Calculated properties

We ran r²SCAN+rVV10 on PH3 adsorbed on a freestanding MoS2 monolayer with one S vacancy per 16 top-layer S sites (coverage 0.72 per nm², intact) and found that its smallest interatomic distance between non-bonded adsorbate H and surface S atoms is 3.19 angstrom and its maximum change in P–H bond length upon adsorption is 0.001 angstrom.